Q: What does HISS give for Al_Ga near the a-HfO2/a-InGa3Zn2O8 interface (z = 3.0 Å into amorphous InGa3Zn2O8, with z = 0 at interface 1) (remark: one site in one model; shallow levels aren't counted)?
A: The stable charge across the gap of amorphous InGa3Zn2O8 is 0.00 e.

Q: What does r2SCAN give for O vacancy with added H near the amorphous Al2O3/amorphous InGa3Zn2O8 interface (z = 0.7 Å into amorphous Al2O3, with z = 0 at interface 1) (remark: one site in one model; shallow levels aren't counted; the passivant doesn't stay bonded at the defect; includes a wider rearrangement of the stack)?
A: The stable charge across the gap of amorphous InGa3Zn2O8 is 3 e.